Calculated properties

crystal & space group & case & method & result \\
\hline
NbN(001) surface & P4/nmm, #129 & sites: 1 & RPA, on RPBE's structures & H adsorption energy (RPA) -0.04 eV \\
L12 YPd$_3$(111) surface & Pm$\bar{3}$m, #221 & sites: 2 & RPA, on RPBE's structures & H adsorption energy (RPA) -0.84 eV; RPA adsorption energy of CO -1.37 eV; RPA relative adsorption energy E$_{ad}$(H) − E$_{ad}$(CO) 0.53 eV \\
PtCu2Zn & P4/mmm & (111) surface, sites: 2 & RPA, on RPBE's structures & H adsorption energy (RPA) -0.52 eV \\